{"compound": "NbIn3Sn", "space_group": "R-3m", "method": "r²SCAN+rVV10", "density [g cm⁻³]": 6.89, "decomposition energy (negative if stable) [meV atom⁻¹]": 5, "atomisation energy per atom [eV atom⁻¹]": 3.74, "electronic DOS g(EF) [per eV per atom]": 0.13}
{"compound": "Ca2Fe2TaN5", "space_group": "Pbam", "method": "DFT (r2SCAN)", "density [g cm⁻³]": 6.09, "decomposition energy (negative if stable) [meV atom⁻¹]": 110, "atomisation energy per atom [eV atom⁻¹]": 5.38}